DFT results

CaBi2O6 [P-31m, No. 162] | DFT-r2SCAN | Θ_D (elastic): 339.9 K
ordered Sn0.4Ge0.6 [R3m, No. 160] | DFT-PBEsol | Θ_D (elastic): 262.8 K
CaMgS2 [P4/mmm, No. 123] | PET-MAD-S 1.6 (machine-learned potential) | Θ_D (elastic): 508.4 K
NiZnTe [F-43m] | DFT-PBEsol | Θ_D (elastic): 267.1 K
TiCu2Si [F-43m] | DFT-PBEsol | Θ_D (elastic): 313.4 K
Mg2CuGaTe4 [I-42m] | DFT-PBEsol | Θ_D (elastic): 198.1 K
MgScZnNi [F-43m, No. 216] | DFT-PBEsol | Θ_D (elastic): 384.0 K
Ti5Te [Cmmm, No. 65] | DFT-HSE06 | Θ_D (elastic): 402.8 K